Computed values

When K4Tl2SCl4 (P4/mnc, tetragonal) is calculated with DD-r²SCANH with spin-orbit coupling, the theoretical band-gap energy is 3.03 eV.
We ran HSE06 hybrid DFT on the cadmium gold fluoride CdAu2F8 (I4/m, tetragonal) and found that its theoretical band-gap energy is 3.25 eV.
We ran r2SCAN meta-GGA on HfTi5Al3 intermetallic (P-6m2, hexagonal) and found that its theoretical band-gap energy is 0.00 eV.
When bromellite (BeO) is calculated with evGW0, the theoretical band-gap energy is 11.22 eV. Measurements on BeO (P63mc) find a band gap of 10.6 eV.